Calculated properties

At the PET-OMat-S (machine-learned potential) level, In<sub>4</sub>Ga<sub>2</sub>P<sub>3</sub>As<sub>3</sub> (P3m1) (at 2 GPa) shows a cell volume per atom of 25.3 Å3/atom. At the r²SCAN level, ZrVB<sub>4</sub> (P6/mmm) (constrained to the TaVB<sub>4</sub> lattice) shows a phonon-induced electrical resistivity parallel to the basal plane at room temperature of 6.122 uOhm cm, a c-axis electron-phonon resistivity at room temperature of 8.803 uOhm cm, an electron-phonon mass enhancement parameter λ of 0.314 and a conduction-electron mean free path at room temperature of 14.57 nm.